When an O vacancy near the interface of amorphous HfO2 on amorphous InGaZnO4 (2.6 Å into the amorphous InGaZnO4 from interface 2, total charge +2, reaction: H in the O vacancy + H on a nearby anion → the vacancy + H2) is calculated with HSE06 hybrid DFT (remark: one path at one site in one model; the end was held apart, and is no minimum; the H2 is bound to the site; a doubtful saddle; no saddle lies above both ends; not checked against measurements), the reverse activation energy is 0.00 eV.
When ordinary Zn–O bond in the vicinity of the interface of amorphous HfO2 on amorphous InGaZn4O7 (0.2 Å into the amorphous HfO2 from interface 1, total charge 0, reaction: among the atoms of Zn-O + H2O, a step that breaks O-Hf and O-H and forms Ga-O, Zn-O, Zn-O, O-Hf and O-H) is calculated with HSE06 hybrid DFT (remark: one path at one site in one model; a more direct path may be much lower; an end point may not be fully relaxed; the products have a lower arrangement; not checked against measurements), the reverse activation energy is 0.27 eV.